Calculated properties

Ca-In compound Ca₄In₃ (space group R-3), (11-20) facet, 14.5 Å slab by r²SCAN => surface energy σ 0.70 J/m²
Nb-Mo-Cu compound Nb₆Mo₅Cu (space group Immm), (001) facet, 6.7 Å slab by PBEsol => surface energy σ 2.97 J/m²